DFT results

Calculations on tetragonal OPdTi3 [I4/mcm] with r2SCAN meta-GGA yield a volume of 13.7 Å³/atom. With G0W0 from r2SCAN, we obtain for monoclinic Ga11LaO20Sr2 [Cm] a theoretical band gap by G0W0 of 5.38 eV. Calculations on hcp Cd [P6_3/mmc] with r2SCAN meta-GGA yield a magnetic moment of 0.00 μB/atom. With r2SCAN meta-GGA, we obtain for orthorhombic CdHf6N4 [Cmcm] a volume of 14.2 Å³/atom.